## reaction Ni(cyclo[C(CHCH3)CHCHCHCH])(EtCp)* → Ni(EtCp)* + cyclo[C(CHCH3)CHCHCHCH]* on Ni(111)
harmonic transition-state theory on RPBE//rev-vdW-DF2 results
decadic logarithm of the forward rate coefficient in s⁻¹ at 200 °C: 11.9
decadic logarithm of the forward rate coefficient in s⁻¹ at 300 °C: 12.1
decadic logarithm of the forward rate coefficient in s⁻¹ at 400 °C: 12.3
log10 kb (s⁻¹ per site, unit coverages) at 300 °C: 0.8

## *HCOOH + *F → *HCOO + *HF on Ir(211)
harmonic transition-state theory on rev-vdW-DF2 results
remark: this method missed its lab check on barriers; a lower minimum lies just before the saddle; the saddle is mainly another motion than the bond's breaking
log₁₀(k1/s⁻¹), forward step, per site with θ = 1 for each adsorbed reactant, T = 200 °C: 12.3
log₁₀(k1/s⁻¹), forward step, per site with θ = 1 for each adsorbed reactant, T = 300 °C: 12.3
log₁₀(k1/s⁻¹), forward step, per site with θ = 1 for each adsorbed reactant, T = 400 °C: 12.2

## the reaction CHCHCHCH* → CHCHCHC* + H* on Mo(110)
harmonic transition-state theory on optB88-vdW//rev-vdW-DF2 results
remark: the same calculation in rev-vdW-DF2 missed its lab check on barriers
decadic logarithm of the forward rate coefficient in s⁻¹ at 200 °C: 8.4
decadic logarithm of the forward rate coefficient in s⁻¹ at 300 °C: 9.3
decadic logarithm of the forward rate coefficient in s⁻¹ at 400 °C: 9.9
log10 kb (s⁻¹ per site, unit coverages) at 300 °C: 5.4

## the reaction cymene* + O* → cyclo[C(C(CH3)2)CHCHC(CH3)CHCH]* + OH* on Ru(10-11), cymene: p-cymene
harmonic transition-state theory on optB88-vdW//rev-vdW-DF2 results
remark: the same calculation in rev-vdW-DF2 missed its lab check on barriers; the barrier may be too low, as DFT didn't follow the whole path
log₁₀(k1/s⁻¹), forward step, per site with θ = 1 for each adsorbed reactant, T = 200 °C: 0.8
log₁₀(k1/s⁻¹), forward step, per site with θ = 1 for each adsorbed reactant, T = 300 °C: 2.9
log₁₀(k1/s⁻¹), forward step, per site with θ = 1 for each adsorbed reactant, T = 400 °C: 4.5
log10 kb (s⁻¹ per site, unit coverages) at 300 °C: 3.3